1. SnSb₃(101̄1) surface (R3̄m, No. 166), t_film = 12.3 Å: PET-MAD-S 1.6 (machine-learned potential) (remark: doubtful: the cells may differ in a second way, such as a distortion that only some of them made, so their differences needn't come from the stated change) surface energy 0.33 J/m²